Calculations on RbLiCl2 (space group Cmcm) with r²SCAN yield an electronic band gap at the r2SCAN level without SOC of 5.96 eV.
Calculations on Ba2CrO4 (space group P21/c) with HSE yield a calculated smallest direct gap of 3.31 eV.
Calculations on Cs2SBr4 (space group I4/mmm) with r2SCAN+rVV10 yield a ΔE(VB1–VB2) of 0.50 eV.
Calculations on pyrochlore ruthenate Eu2Ru2O7 with r²SCAN yield a single-crystal elastic constant C11 of 286 GPa, a single-crystal elastic constant C12 of 128 GPa and a single-crystal elastic constant C44 of 90.0 GPa.
Calculations on KCoH3 (space group P63/mmc) with r²SCAN yield a ρ_calc of 2.72 g/cm³.
Calculations on Ti2NbIr5 (space group Pbam) with r²SCAN yield an Im ε_inter at ħω = 0.5 eV of 69, an Im ε_inter at ħω = 0.75 eV of 58, an Im ε_inter at ħω = 1 eV of 47, an Im ε_inter at ħω = 1.25 eV of 47, an Im ε_inter at ħω = 1.5 eV of 35 and an Im ε_inter at ħω = 2 eV of 31.
With HSE, we obtain for C6H20CuMnO16 (space group P-1) a calculated smallest direct gap of 3.73 eV.
With r²SCAN, we obtain for MgVRh2 (space group Fm-3m) an average Bader volume per Mg atom of 4.8 Å3, an average Bader volume per V atom of 10.2 Å3 and an average Bader volume per Rh atom of 20.6 Å3.
With r²SCAN, we obtain for HoIrSi3 (space group I4mm) an Im ε_inter at ħω = 3 eV of 18 and an Im ε_inter at ħω = 5 eV of 8.1.
Calculations on Cs2CaPuI6 (space group Fm-3m) with HSE yield a calculated electronic band gap of 1.61 eV.
With r²SCAN, we obtain for La2Ce3AcN6 (space group C2/m) a shortest Ce–N distance of 2.46 Å, a shortest La–N distance of 2.63 Å and a shortest Ac–N distance of 2.72 Å.
With r²SCAN, we obtain for TaRh2 (space group I41/amd) a ħω_p (intraband, unscreened) of 3.32 eV, a minimum principal-axis bare plasma energy ħω_p,min of 2.57 eV, a lowest plasmon energy ħω_pl of 10.29 eV, a percentage of solar radiation absorbed by an opaque slab of 40 %, a visible light transmittance of a 10 nm film of 11 % and a spectral width of the hyperbolic regime of 0.00 eV.